{"formula": "Ta2Nb2VN5", "sg": "P-6m2", "case": "-1.5% biaxial strain in the (0001) plane", "xc": "r2SCAN", "electronic density of states near the Fermi level (within about 0.2 eV) [states/eV per atom]": 0.051, "energy difference ΔE with respect to the unstrained lattice [meV per atom]": 12.22, "average in-plane stress (σxx + σyy)/2 (tensile > 0) [GPa]": -12.49}
{"formula": "trigonal HfTaSe4", "sg": "P-3m1, #164", "xc": "r²SCAN+rVV10", "a-axis lattice constant [Å]": 3.625, "c-axis length [Å]": 24.91, "calculated density [g/cm^3]": 7.911, "mean NN distance [Å]": 2.630}
{"formula": "orthorhombic Pb2GeMgTe4", "sg": "Cmmm, #65", "case": "under 4 GPa pressure", "xc": "optB88-vdW", "computed electronic band gap [eV]": 0.00}
{"formula": "monoclinic C4H3BrN2", "sg": "P21/c, #14", "xc": "r²SCAN+D3(BJ)", "lowest ω_opt(Γ) (< 0 if imaginary) [cm-1]": 24.80}